DFT results

r²SCAN predicts that a freestanding sheet of ordered Sn0.5Ge0.5Se2 has an E_vac − E_VBM of 6.1 eV.
GGA-PBEsol predicts that orthorhombic MnPdP (space group Pmmn, No. 59) (spins up-up-down-down) has an atomic volume of 13 Å³/atom.
PET-MAD-S 1.6 (machine-learned potential) predicts that tetragonal Rb2AuBr7 (space group I4/mmm, No. 139) has an E_f of -1.1 eV per atom.
PET-OMat-S (machine-learned potential) gives monoclinic IrCo4 (space group C2/m, No. 12) (-2.4% uniaxial strain along [100]) an atomic volume of 12 Å³/atom.
PBEsol+D3 gives tetragonal KZn4As3 (space group P4/mmm, No. 123) (remark: doubtful: the gap is so narrow that the bands may be crossed or inverted) a theoretical E_g^dir of 0.074 eV.
r²SCAN+rVV10 gives FeIrPtGa (space group F-43m) a magnetic moment of 0.9 μB/atom.
r²SCAN predicts that monoclinic CaIn2SiO6 (space group Cc, No. 9) has an atomic volume of 13 Å³/atom.
r²SCAN predicts that orthorhombic La2Cd2Ge (space group Cmcm, No. 63) has a lattice parameter a of 4.302 angstrom, a length of lattice vector b of 28.55 angstrom, a lattice parameter c of 4.628 angstrom, a density of 6.723 g/cc, a mean distance to the closest neighbouring atom of 2.957 angstrom and a d_min(Cd–first shell) of 2.728 angstrom.